Simulation summary

PET-MAD-S 1.6 (machine-learned potential) predicts that Ge5C3 (Pmm2) has an atomic volume of 14.1 Å^3/atom.